Calculated properties

CaCrNb$_2$N$_4$ (#63) was studied in DFT-r2SCAN, where its g(E$_F$) equals 0.28 per eV per atom.